| compound | space group | functional | calculated band gap [eV] |
|---|---|---|---|
| Ca2AgSbSe4 | P2/m | HSE | 1.4 |
| Ce2Cs2S6Sn | C2/m | r2SCAN+rVV10 | 0.5 |
| Br4Cl3Ta3Te | P3m1 | HSE | 1.6 |
| Li2TiIr2ZnGa2 | P-4m2 | r²SCAN | 0.0 |